{"compound": "Mo2W2V7", "space_group": "C2/m", "system": "(001) surface plane, t_film = 5.7 Å", "method": "PET-OMat-S (machine-learned potential)", "surface formation energy [J/m2]": 2.9}
{"compound": "GaTaO4", "space_group": "I41md", "system": "(100) surface, 9.8 Å film", "method": "MACE-MPA-0 (machine-learned potential)", "surface formation energy [J/m2]": 0.9}
{"compound": "AgSn2Bi", "space_group": "P21/m", "system": "(100) surface, 7.9 Å film", "method": "PET-OMAD-S (machine-learned potential)", "surface formation energy [J/m2]": 0.4}
{"compound": "GaPt2Ti", "space_group": "P63/mmc", "system": "(10-10) surface plane, t_film = 10.9 Å", "method": "DFT (r2SCAN)", "surface formation energy [J/m2]": 2.3}
{"compound": "LaPtAuGa2", "space_group": "P4/nmm", "system": "(110) surface, 4.4 Å film", "method": "DFT (r2SCAN)", "surface formation energy [J/m2]": 1.1}
{"compound": "TiBaS4", "space_group": "C2/c", "system": "(001) surface plane, t_film = 13.9 Å", "method": "DFT (r2SCAN)", "surface formation energy [J/m2]": 0.3}
{"compound": "CaSn2", "space_group": "R-3m", "system": "(11-20) surface, 8.8 Å film", "method": "DFT (LDA)", "remark": "doubtful: it includes the strain energy of another functional's geometry", "surface formation energy [J/m2]": 0.9}
{"compound": "AgSr5O6", "space_group": "C2/m", "system": "(010) surface plane, t_film = 10.5 Å", "method": "DFT (r2SCAN)", "surface formation energy [J/m2]": 1.2}
{"compound": "Ti4Mo", "space_group": "I4/m", "system": "(100) surface, 10.7 Å film", "method": "DFT (r2SCAN)", "surface formation energy [J/m2]": 2.4}
{"compound": "Sn3PdPt2La2Ca", "space_group": "Amm2", "system": "(010) surface plane, t_film = 13.1 Å", "method": "HISS", "remark": "doubtful: it includes the strain energy of another functional's geometry", "surface formation energy [J/m2]": 1.2}
{"compound": "Cu2NiLa", "space_group": "P-1", "system": "(001) surface plane, t_film = 12.0 Å", "method": "DFT-PBEsol", "surface formation energy [J/m2]": 1.3}
{"compound": "Cu2CaGe", "space_group": "P63/mmc", "system": "(10-10) surface plane, t_film = 3.6 Å", "method": "DFT (r2SCAN)", "surface formation energy [J/m2]": 1.3}
{"compound": "MgKRbH4", "space_group": "I4mm", "system": "(100) surface plane, t_film = 10.1 Å", "method": "r2SCAN+rVV10", "surface formation energy [J/m2]": 0.4}
{"compound": "FeMn4Hf5", "space_group": "P4/mmm", "system": "(101) surface plane, t_film = 12.2 Å", "method": "DFT (r2SCAN)", "surface formation energy [J/m2]": 1.8}
{"compound": "Al4InPSb4", "space_group": "I-4", "system": "(100) surface plane, t_film = 4.8 Å", "method": "DFT-PBEsol", "surface formation energy [J/m2]": 0.9}
{"compound": "SnAgMg", "space_group": "F-43m", "system": "(110) surface plane, t_film = 4.6 Å", "method": "PET-MAD-S 1.6 (machine-learned potential)", "surface formation energy [J/m2]": 0.8}
{"compound": "Pt4In", "space_group": "I4/m", "system": "(100) surface, 9.4 Å film", "method": "mBEEF", "remark": "doubtful: it includes the strain energy of another functional's geometry", "surface formation energy [J/m2]": 1.5}
{"compound": "CaCuBi", "space_group": "Pnma", "system": "(010) surface, 11.5 Å film", "method": "DFT-PBEsol", "surface formation energy [J/m2]": 0.8}
{"compound": "Bi2O3", "space_group": "Pbcn", "system": "(010) surface plane, t_film = 10.4 Å", "method": "DFT (LDA)", "remark": "doubtful: it includes the strain energy of another functional's geometry", "surface formation energy [J/m2]": 0.4}
{"compound": "MgLa2Co2", "space_group": "Immm", "system": "(010) surface, 8.6 Å film", "method": "rMS-RPBEl", "remark": "doubtful: it includes the strain energy of another functional's geometry", "surface formation energy [J/m2]": 0.9}
{"compound": "SnZn3Ca4", "space_group": "R-3m", "system": "(10-10) surface plane, t_film = 6.0 Å", "method": "PET-MAD-S 1.6 (machine-learned potential)", "surface formation energy [J/m2]": 0.8}
{"compound": "Ag4Au4Pd", "space_group": "I4/mmm", "system": "(110) surface plane, t_film = 12.2 Å", "method": "vdW-DF-cx", "remark": "doubtful: it includes the strain energy of another functional's geometry", "surface formation energy [J/m2]": 1.3}
{"compound": "WP4", "space_group": "C2/c", "system": "(001) surface plane, t_film = 8.1 Å", "method": "hybrid DFT (HSE06)", "remark": "doubtful: it includes the strain energy of another functional's geometry", "surface formation energy [J/m2]": 1.2}
{"compound": "Pd3Ir", "space_group": "I4/mmm", "system": "(100) surface plane, t_film = 3.9 Å", "method": "vdW-DF-cx", "remark": "doubtful: it includes the strain energy of another functional's geometry", "surface formation energy [J/m2]": 2.4}
{"compound": "Cr", "space_group": "Pm-3n", "system": "(001) surface plane, t_film = 10.7 Å", "lab value": "Cr (bcc, Im-3m): mean surface energy 2.2 J/m²", "method": "ADP (force field)", "surface formation energy [J/m2]": 2.1}
{"compound": "LaBiO4", "space_group": "C2/c", "system": "(001) surface, 8.3 Å film", "method": "BLYP", "remark": "doubtful: it includes the strain energy of another functional's geometry", "surface formation energy [J/m2]": 0.7}
{"compound": "AlRu6Ti5", "space_group": "Immm", "system": "(001) surface plane, t_film = 12.9 Å", "method": "PET-OMat-S (machine-learned potential)", "surface formation energy [J/m2]": 2.6}
{"compound": "Zn2RuSi", "space_group": "P63/mmc", "system": "(10-10) surface plane, t_film = 3.4 Å", "method": "BEEF-vdW", "remark": "doubtful: it includes the strain energy of another functional's geometry", "surface formation energy [J/m2]": 1.4}
{"compound": "HfZrBi", "space_group": "Pnma", "system": "(001) surface, 14.2 Å film", "method": "HISS+SOC", "remark": "doubtful: it includes the strain energy of another functional's geometry", "surface formation energy [J/m2]": 1.5}
{"compound": "epsilon-Fe2N-type W2C", "system": "(11-20) surface plane, t_film = 7.8 Å", "method": "DFT (r2SCAN)", "surface formation energy [J/m2]": 3.4}
{"compound": "In2ZnGeN4", "space_group": "I-42m", "system": "(100) surface plane, t_film = 11.9 Å", "method": "PET-OMAD-S (machine-learned potential)", "surface formation energy [J/m2]": 2.4}
{"compound": "AuPd8", "space_group": "I4/mmm", "system": "(100) surface plane, t_film = 16.5 Å", "method": "DFT-PBEsol", "surface formation energy [J/m2]": 1.9}